DFT results

Compound  Symmetry  Theory  Remark  TO phonon at Γ [cm⁻¹]
xenotime yttrium orthophosphate  #141  r2SCAN0  the highest polar mode's  1099